CoTe2 in Pnnm, (010) surface, 15.5 Å film
functional: r2SCAN
average DOS within approximately ±0.2 eV of the Fermi level: 0.471 states/eV per atom